Simulation summary

Compound & Space group & Case & Method & Surface formation energy [J m⁻²] \\
\hline
EuPdCd & Pnma & (001) surface, ending in Cd over Pd & r²SCAN & 0.9 \\
strontium manganese trioxide (211) surface & #221 & terminated by a half layer of O, with SrMnO beneath & r²SCAN+U & 1.3 \\